DFT results

At the r2SCAN+rVV10 level, a vacuum-separated HfO2 (101) slab containing 5 cation planes and constructed from the tetragonal structure (space group P42/nmc) (Miller indices referred to a 3.6 × 3.6 × 5.2 Å cell, 2 H2O adsorbed per 45 Å² surface cell on each side) (remark: not checked against measurements; it may have no barrier to the lower form; sensitive to the arrangement of H; only metastable; the k-mesh can miss a band edge) shows a mean IE of the two faces of 6.92 eV, a depth of the conduction band minimum below the vacuum level, averaged over both faces of 2.08 eV and a theoretical band gap (counting any surface states) of 4.84 eV.
At the one-shot HSE06 on r2SCAN+rVV10 orbitals and geometries level, an antipolar Pbca ZrO2 (100) slab in vacuum (6 cation layers) (indexing cell: 10.1 × 5.3 × 5.1 Å, adsorbate: O (as peroxide), coverage per face: 2 O per 27 Å² cell) (remark: this method missed its lab check; the k-mesh can miss a band edge) shows a mean bulk-based ionization potential (IP) of the top and bottom surfaces of 10.19 eV.
At the one-shot HSE06 on r2SCAN+rVV10 orbitals and geometries level, a free-standing Hf0.5Zr0.5O2 slab (parent phase: monoclinic P21/c, orientation: (110), cation layers: 8) (alternating Hf/Zr layers, 1 substitution(s) of 2 F for one O per 38 Å² cell on each side) (remark: this method missed its lab check; the k-mesh can miss a band edge) shows an E_vac − E_VBM(bulk) on the side with the higher vacuum level of 9.15 eV and an ionization energy (IE) from the bulk VBM to the lower of the two faces' vacuum levels of 9.10 eV.
According to r2SCAN+rVV10, a free-standing (100) film of 4 cation layers cut from body-centred tetragonal (P42/mnm) ZnO (Miller indices referred to a 5.5 × 5.5 × 3.3 Å cell, clean surface) (remark: not checked against measurements; the k-mesh can miss a band edge) has a mean IE of the two faces of 5.80 eV, a depth of the conduction band minimum below the vacuum level, averaged over both faces of 4.44 eV and a theoretical band gap (counting any surface states) of 1.37 eV.